DFT results

At the r²SCAN level, an O atom (bonded to 1 In and 2 Ga; 2.96 Å from the defect) at an O vacancy (charge 0; the missing O was bonded to 1 In and 2 Ga; nearest metals Ga at 1.6 Å, Ga at 1.6 Å, In at 2.7 Å, Ga at 3.2 Å and Zn at 3.3 Å) in amorphous mixed oxide of indium, gallium and zinc in the atomic proportions 2:1:2 (remark: not checked against measurements; a learned potential made the glass; with the core hole its sign may differ) shows an initial-state ΔBE(O 1s) vs. the O mean in the defect-free film of -0.41 eV and an O 1s binding energy shift in the initial-state approximation, relative to the same atom without the defect of -0.15 eV.

At the PBE0-D3(BJ)//ωB97X-D3(BJ) level, the ZrCl4⁻ + AsH3⁺ ion-pair channel of gas-phase ZrCl4(AsH3) under electron impact (remark: not checked against measurements) shows a thermodynamic threshold energy at 0 K of 8.45 eV.